[rev-vdW-DF2//r2SCAN+rVV10] Ge(100)-(2×1) with H-Ge-Ge-H surface dimers, reaction Ge-H* + SiH3(NiPr2) → Ge-SiH3* + HNiPr2 (ligand exchange on a hydrogen-ended surface), surface cell area 1.28 nm² (remark: not checked against measurements): reactant adsorption energy (negative if bound) = -0.42 eV, net reaction energy including product desorption, from separated reactants to separated products = -0.18 eV, energy of the adsorbed products relative to the separated reactants, before desorption = -0.40 eV, E_des (product) = 0.22 eV
[DFT (LDA)] yttrium-doped ZrO2 in the polar Pca2_1 phase, Y on 6.25% of cation sites with compensating V_O on 1.56% of O sites, epitaxial constraint: polar phase (001), biaxial strain +1%, orientation of lowest energy for this phase, 1 SQS, Zr30Y2O63 (remark: not checked against measurements): shortest cell edge in the pseudocubic setting = 5.003 angstrom, intermediate-length cell edge in the pseudocubic setting = 5.082 angstrom, largest pseudocubic lattice parameter = 5.273 angstrom
[rev-vdW-DF2 on r2SCAN+rVV10 geometries] one Mg atom on freestanding graphene containing a 55-77 Stone-Wales defect (remark: the same calculation in r2SCAN+rVV10 missed its lab check): adsorption energy at the most stable site, relative to the isolated atom (positive = bound) = -0.14 eV, saddle-point energy for permeation relative to the free atom = 5.15 eV, ΔE at the most stable site, relative to an adatom on the defect-free sheet = 0.29 eV, transition-state energy of through-layer migration, adatom on the pristine layer as reference = 5.31 eV
[r2SCAN+rVV10] pristine W(110), surface W atom (bonded to H and 10 W; level with the adsorbate-free surface's top heavy atom; one of 2 alike) beside reacted trisilylamine (split into H8NSi3 (on W) and H (on W)), adsorbed at an areal density of 0.88/nm² (remark: other products may be lower): interatomic distance between bonded W and H atoms = 2.05 angstrom, shortest W–W bond = 2.69 angstrom, largest bonded W–W distance = 3.17 angstrom
[a collision-limit estimate on r2SCAN-D4//PBE0-D3(BJ)] gas-phase reaction IrCp(CO)(PF3) → IrCp(CO) + PF3 (remark: not checked against measurements; a ground state's spin is unsure): upper bound on log10(k∞/s⁻¹) at 200 °C = -12.1, upper bound on log10(k∞/s⁻¹) at 300 °C = -6.6, upper bound on log10(k∞/s⁻¹) at 400 °C = -2.7
[r2SCAN+rVV10] amorphous Al2O3 with 7.2 OH per nm², MoOCl4 adsorbed on a full inhibitor layer of ethanol (bound by EtOH + OH* → C2H5O* + H2O; 5.4 per nm²), 1.11 nm² cell (remark: one patch of a glass that a learned potential made; the slab has a lower form): d(Cl_mol···H_inh), shortest = 2.84 angstrom, Mo height of the precursor above the pristine layer's top heavy atom = 0.8 angstrom, net molecular charge in the adsorbed state (Bader partitioning) = -0.23 e
[binary-encounter-Bethe (BEB) theory on Hartree-Fock orbitals with an ωB97M-V threshold] gaseous GaCl3(PH3), name: trichloro(phosphine)gallium (remark: not checked against measurements): rate coefficient for ionization by electron impact (Maxwell–Boltzmann distribution, k_BT_e = 2 eV) = 2.6e-16 m³/s, rate coefficient for ionization by electron impact (Maxwell–Boltzmann distribution, k_BT_e = 3 eV) = 2.7e-15 m³/s, rate coefficient for ionization by electron impact (Maxwell–Boltzmann distribution, k_BT_e = 5 eV) = 2e-14 m³/s, rate coefficient for ionization by electron impact (Maxwell–Boltzmann distribution, k_BT_e = 10 eV) = 1.1e-13 m³/s
[ωB97X-D3(BJ)] gaseous SeMe(vinyl)⁻, doublet, in loosely held pieces, anion of: methyl(vinyl)selenium (remark: the ion is at best metastable): shortest selenium–carbon distance = 1.885 angstrom
[DFT-r2SCAN] P substituting for Ti at the coincidence interface of C54 TiSi2(001) with Si-terminated 3C-SiC(111), one solute atom per 0.59 nm², matched at 3:7 surface cells, rotated by 10.7°, SiC strained by 1.6% and 1%, with a the shortest axis and c the longest (remark: this method missed its lab check; an idealized interface, with no sites tried inside the SiC; the two sides sheared, so it depends on the coverage): Rice-Wang change in work of separation per solute atom, solute on the TiSi2 fracture surface (negative if embrittling) = -0.90 eV, segregation-induced change in W_sep per unit area (solute staying on the TiSi2 fracture surface) = -0.24 J/m2
[DFT-PBEsol] barium-doped Hf0.5Zr0.5O2 in the polar Pca2_1 phase, Ba on 6.25% of cation sites with compensating V_O on 3.12% of O sites, zero external stress, single Hf15Zr15Ba2O62 SQS cell, lowest-lying free (unconstrained) switching path found, 32-f.u. cell (remark: not checked against measurements; the path passes a structure below both polar states): ΔE_sw (switching barrier) = 24.1 meV per formula unit
[PBE0-D3(BJ)] gas-phase reaction Si(OH)(OtBu)3 + H2O → Si(OH)2(OtBu)2 + tBuOH (remark: not checked against measurements; the barrier from the reactants' complex may be much higher): enthalpy of activation, ΔH‡, at T = 298 K for a single step, with separated reactants as the zero of enthalpy = 101.2 kJ/mol, entropy of the transition state relative to the separated reactants at 298 K and 1 bar, single step = -176 J/(mol K)
[DFT-r2SCAN] Al1 As1, O_As–H_i, charge 0, Cs symmetry, local vibrational mode: the highest of 10 found about its light atoms, mainly a stretch of Al-H (remark: further local modes may be missing): kinetic energy distribution (KED) fraction for the H atom in the defect = 0.98, displacement angle θ relative to ⟨111⟩ (defect H) = 16 °
[r2SCAN+rVV10] amorphous SiO_x network with stoichiometry x = 1.5 (represented by Si44O66), one H2 molecule, most stable site in a single supercell, center 3.02 Å from the nearest unperturbed host atom, shortest guest–host distance d(H–O) = 2.67 Å (remark: not checked against measurements; the glass is a bond-switching model): solution energy (relative to the free gas, negative if bound) = -0.15 eV, zero-point energy (ZPE) contribution to the energy of solution = 0.06 eV
[ωB97M-V//ωB97X-D3(BJ)] dissociative attachment process e + MnO2F → F + MnO2⁻ in the gas phase (remark: not checked against measurements; unsure, as CCSD(T) disagrees; a ground state's spin is unsure): E_th (thermochemical, 0 K) = 1.72 eV
[DFT-r2SCAN] an O vacancy holding one H in amorphous In-Ga oxide (In:Ga = 1:5), charge 0, with H bonded to Ga at 1.61 Å, and 2.61 Å from the nearest O (remark: a learned potential made the glass): Q_B(H) = -0.45 e
[PBEsol + Boltzmann transport] LuRu (space group Pm-3m) (remark: the same calculation in r2SCAN missed its lab check): electron mean free path λ at 295 K, from the ρλ product and the phonon-limited resistivity = 7.12 nm, current-weighted average mean free path of electrons at 295 K = 9.08 nm
[DFT-r2SCAN] amorphous In-Ga-Zn oxide (In:Ga:Zn = 2:1:3), Zn atom (bonded to 4 O; 3.97 Å from the defect) at interstitial H (charge +1; as a hydroxyl; nearest metals Zn at 2.4 Å, Zn at 2.4 Å, In at 2.7 Å, In at 2.8 Å and In at 2.8 Å) (remark: such values missed their lab check; a learned potential made the glass): C_Q(⁶⁷Zn) = -12.2 MHz, η_Q = 0.88
[r2SCAN+rVV10] clean Si(111) 2×2 surface with Si adatoms, reaction Si2H6(g) → SiH3* + SiH3* (dissociative adsorption; SiH3 goes to the Si adatom and SiH3 to the Si rest atom) at an adatom and the nearest rest atom (bare Si and bare Si), surface cell area 1.54 nm²: ZPE shift of the forward reaction barrier, from the adsorbed state = -0.02 eV, zero-point energy correction to the transition-state energy relative to the separated reactants = -0.01 eV, change in zero-point energy on adsorption, before reaction = 0.01 eV, ZPE correction to the reaction energy, separated reactants → product = 0.05 eV
[PBE0-D3(BJ)//ωB97X-D3(BJ)] I⁻ production by DEA to gas-phase MoOClI with MoOCl as the neutral fragment (remark: not checked against measurements): E_th (thermochemical, 0 K) = 0.13 eV
[r2SCAN+rVV10 with HSE06 band edges] monoclinic As2Se3 (space group P2_1/c, No. 14), point defect Y_As, 4e Wyckoff site, 3 Se neighbours, mean distance 2.42 Å (remark: less sure for a partly filled d or f shell): ε(2+/0) − E_v = 0.33 eV, E_c − ε(2+/0) = 1.67 eV
[r2SCAN+rVV10//rev-vdW-DF2] MoO(NH)(OH)* decomposition to Mo(NH)(OH)* + O* over Mo/N-terminated β-Mo2N(001) (remark: the same calculation in rev-vdW-DF2 missed its lab check): activation energy (E_a) relative to the adsorbed reactant state = 0.87 eV
[LAK with a full core hole on r2SCAN geometries] amorphous InGaZnO_x (In/Ga/Zn molar ratio 1/3/6), O atom (neighbours Zn at 1.92 Å (which has 4 O), Zn at 1.98 Å (4 O), In at 2.03 Å (5 O)), defect-free quenched model 4 in its rearranged, lower-energy state, convolved with a 1 eV broadening function, energy axis calibrated on the observed ZnO peak (remark: not checked against measurements; a learned potential made the glass): σ_peak (O K-edge absorption, 1st of 4 peaks) = 0.77 Mb, σ_abs at O K-edge peak 2 of 4 = 0.87 Mb, O K-edge XANES intensity at the top of peak 3 of 4 (as a cross section) = 0.42 Mb, σ_peak (O K-edge, peak 4 of 4) = 0.41 Mb
[HISS] bixbyite In2O3, point defect Cr_In, on In bonded to 6 O at 2.19 Å on average, magnetization 1 μB per cell at charge +2 and 2 μB per cell at charge +1 (remark: the host also self-traps holes; such values missed their lab check): vertical valence-band-to-defect transition energy, initial charge +2 = 2.10 eV
[DFT-r2SCAN] amorphous InGaZnO_x (In/Ga/Zn molar ratio 5/1/6), In atom (with a share of the trapped electrons; neighbours O at 2.10, 2.11, 2.23 and 2.25 Å; nearest metal In at 2.88 Å; 2.35 Å from the defect) at an O vacancy holding one H (charge -1; as H on metal; the missing O was bonded to 3 In; nearest metals In at 1.9 Å, In at 2.2 Å, In at 2.4 Å, In at 2.5 Å and Ga at 3.6 Å) (remark: such values missed their lab check, which had only other elements; a learned potential made the glass; it may ionize in a larger cell; metals trap two of the electrons, and in HSE06 such forms are almost never as stable as charge +1; includes a lasting rearrangement of the glass): ¹¹⁵In quadrupole coupling C_Q (eQV_zz/h) = 265 MHz, η_Q = 0.43